Simulation summary

r2SCAN+rVV10 gives the reaction In-O + HCl → In-Cl + H-O of one molecule with one In-O bond in non-crystalline In2O3 (site: 2.24 Å In–O bond (typical), attacked In CN 6 (O), leaving O with 4 In neighbours at 90°, 110° and 167° to the bond, end point of the reaction) (remark: a learned potential made the glass; other bonds change too; the molecule falls apart with no barrier) a r(In_attacked–O_leaving) of 3.33 angstrom, an In–Cl distance (attacked atom to the molecule's Cl) of 2.43 angstrom, a distance of the transferred hydrogen atom from the molecule's chlorine atom of 2.00 angstrom and a distance between the leaving O and the transferred H of 0.97 angstrom. r2SCAN+rVV10 gives the reaction In-O + NH3 → In-NH2 + H-O of one molecule with one In-O bond in amorphous InGaZnO4 (at one 2.13 Å bond picked as typical, with the attacked In bonded to 5 O, and the leaving O to 1 Ga, 2 Zn and 1 In at angles of 110°, 114° and 116° to the bond, at the transition state) (remark: a learned potential made the glass; other bonds change too) a r(In_attacked–O_leaving) of 3.70 angstrom, an In–N distance (attacked atom to the molecule's N) of 2.09 angstrom, a distance of the transferred hydrogen atom from the molecule's nitrogen atom of 1.42 angstrom and a distance between the leaving O and the transferred H of 1.07 angstrom.